Simulation summary

Task: estimate the ωB97M-V//ωB97X-D3(BJ) result for the gas-phase dissociation GaCl2(OiPr)⁺ → GaCl(OiPr) + Cl⁺ (remark: not checked against measurements; the ion is at best metastable).
Answer: 0 K dissociation energy 7.56 eV

Task: estimate the r²SCAN+rVV10//rev-vdW-DF2 result for AlH3(N(CH3)3)(ads) → AlH3(ads) + N(CH3)3(ads) on Al3Sc(111) (Al/Sc-terminated) (remark: the same calculation in rev-vdW-DF2 missed its lab check; it probably has a faster way to split).
Answer: forward activation barrier from the adsorbed reactant 0.76 eV and transition-state energy referenced to the vapour-phase reactant -0.86 eV

Q: What does LAK on r²SCAN geometries give for an H atom (neighbours Zn at 1.72 Å (which has 4 O); nearest O at 2.31 and 2.35 Å) with the most spin in its sphere at interstitial H (charge 0; as H on metal; nearest metals Zn at 1.7 Å, Zn at 2.4 Å, In at 2.8 Å, In at 3.1 Å and Zn at 3.2 Å) in amorphous oxide of In and Zn in the atomic ratio 2:1 (remark: a learned potential made the glass; the structure isn't a minimum in HSE06; this form is never the stable one in HSE06)?
A: The ¹H Fermi contact hyperfine coupling is 957 MHz, the A_min(¹H) (hyperfine principal value of smallest magnitude) is 956 MHz, the ¹H HFCC (intermediate-magnitude principal component) is 957 MHz and the largest-magnitude principal value of the ¹H hyperfine tensor is 958 MHz.

Task: estimate the DFT (r2SCAN) result for the C-As pair (C_i–As_Si) in 4H-SiC (4H polytype, charge -1, on the Si site with 4 C at 1.89 to 1.90 Å).
Answer: Bader charge of one Si atom 2.7 Å from the defect center 2.79 e, Bader charge of one Si atom 2.9 Å from the defect center 2.77 e, Bader charge of one Si atom 3.1 Å from the defect center 2.75 e, Bader charge of one Si atom 3.2 Å from the defect center 2.77 e, Bader charge of one C atom 3.2 Å from the defect center -2.72 e and Bader charge of one C atom 3.3 Å from the defect center -2.72 e

Q: What does PBE0-D3(BJ)//ωB97X-D3(BJ) give for the gas-phase silylation Ir(Me-amd)(CO)2 + SiH4 → Ir(SiH3)(CO)2 + HMe-amd (HMe-amd: N,N'-dimethylacetamidine, Me-amd: N,N'-dimethylacetamidinate) (remark: not checked against measurements)?
A: The ΔH_TS (298 K, singlet, step 2 of 2, vs. separated reactants) is 42.4 kJ/mol.

Task: estimate the DFT (r2SCAN) result for an O atom (bonded to 2 In, 1 Ga and 1 Zn; 3.05 Å from the defect) at an O vacancy holding one H (charge +1; as H on metal; the missing O was bonded to 1 In and 3 Zn; nearest metals Zn at 1.8 Å, In at 2.1 Å, Zn at 2.4 Å, Zn at 2.4 Å and In at 3.6 Å) in amorphous indium gallium zinc oxide with an atomic ratio of In:Ga:Zn = 5:1:6 (remark: not checked against measurements; a learned potential made the glass; without the cell's charged background, about 0.2 eV higher per unit of positive charge; with the core hole its sign may differ).
Answer: initial-state ΔBE(O 1s) vs. the O mean in the defect-free film 0.23 eV and ΔE_B(O 1s, initial state) with respect to the same site in the defect-free cell 0.05 eV

Q: What does ωB97M-V//ωB97X-D3(BJ) give for the gas-phase ion-pair formation e⁻ + Ga(NMe2) → Ga⁺ + NMe2⁻ + e⁻ (remark: not checked against measurements)?
A: The thermochemical threshold at 0 K is 8.51 eV.

Q: What does HSE06-D3//r²SCAN+rVV10 give for MgCp2 adsorbed on amorphous Al2O3 with 7.2 OH per nm² (coverage 0.90 per nm², intact) (remark: not checked against measurements; partly dissociated, with a bond stretched by over 18%; one small patch, and a learned potential made the glass; the surface is metastable, as it has a lower form; a bond of the surface opens)?
A: The E_slab+ads − E_slab − E_ads,free is -1.85 eV.

Q: What does RPBE on r²SCAN geometries give for substitutional Nb on the Ta site in amorphous Ta36Si14N50 (mean over sites) (remark: not checked against measurements; a learned potential made the glass; only 1 site gave a value; sites were chosen for an easy hop of the host's atom)?
A: The binding energy to a neighboring Ta vacancy (positive = attractive) is -0.15 eV, the vacancy-mediated migration barrier into an adjacent Ta vacancy is 0.71 eV and the difference in vacancy-mediated diffusion activation energy from Ta self-diffusion, taken as barrier difference less vacancy binding energy is -0.16 eV.

Q: What does RPBE//rev-vdW-DF2 give for NH2N(ads) on Ir(111) (remark: the same calculation in rev-vdW-DF2 missed its lab check)?
A: The formation energy relative to NH3(g) and H2(g) is 1.87 eV.

Task: estimate the DFT (r2SCAN) result for interstitial H in amorphous In-Ga-Zn oxide (In:Ga:Zn = 10:1:1) (177-atom sample no. 5) (remark: a learned potential made the glass; not checked against measurements; the RPA puts such levels lower in energy).
Answer: position of the (+1/-1) defect level below the bottom of the conduction band (energetically most favourable site for each charge, hydride centres only at -1) -1.44 eV and +1/-1 transition level depth below the conduction band edge, from the global-minimum site of each charge state -1.10 eV

Q: What does scalar-relativistic CCSD(T) give for an isolated neutral C–Cs atom pair (lowest electronic state found, head-on collision, by centre-of-mass energy) (remark: not checked against measurements)?
A: The distance of closest approach at 1 eV is 1.861 angstrom, the distance of closest approach at 3 eV is 1.681 angstrom, the distance of closest approach at 10 eV is 1.431 angstrom, the distance of closest approach at 30 eV is 1.192 angstrom, the distance of closest approach at 100 eV is 0.918 angstrom and the distance of closest approach at 300 eV is 0.663 angstrom.

Task: estimate the r²SCAN+rVV10 result for isopropoxodimethylaluminium adsorbed on bare Cu(111) surface (0.88 nm² cell).
Answer: molecular ΔE_ads (negative for binding) -1.56 eV

Q: What does r²SCAN on r²SCAN+rVV10 geometries give for a C atom (in C9H21HfO3; bonded to 3 H and C; one of 6 alike) of the adsorbed product of the step O-H* + Hf(OiPr)4 → O-Hf(OiPr)3* + iPrOH on SiO2(101) (α-cristobalite, single SiOH: 4.9 nm⁻²) (coverage 0.61 per nm²) (remark: the product may have lower forms)?
A: The Bader effective charge of carbon in the ground state is 0.05 e, the Bader charge of C with the core hole (hole charge included) is -1.06 e, the screening electrons gained by the adsorbate with the core hole (Bader count, which overstates charge transfer) is 0.07 and the range of initial-state C 1s core-level shifts among like atoms (max − min) is 0.34 eV.

Q: What does r²SCAN-D4/SMD//B3LYP-D4 give for the reaction Ge(GeH3)F2-GeH3 + H2O (Ge-Ge cleavage, aqueous, Ge cluster model) (3 further explicit waters, in pure water, direct path with no adduct) (remark: this method missed its lab check; ωB97M-V's barriers for Ge and SiGe are far above those from measured etch rates)?
A: The activation free energy at 25 °C (largest rise from the reactants or any earlier minimum) is 133.4 kJ/mol and the common logarithm of the transition-state theory (TST) rate per bond per second in pure water at 25 °C is -10.6.

Task: estimate the rev-vdW-DF2//r²SCAN+rVV10 result for the reaction Hf* + 4 F* + NH3(g) → Hf vacancy + HfF4(NH3)(g) at a top Hf atom (originally bonded to 6 F) on amorphous HfF4 (1.39 nm² cell) (remark: not checked against measurements; one site of one small amorphous model).
Answer: net reaction energy per atom removed 1.24 eV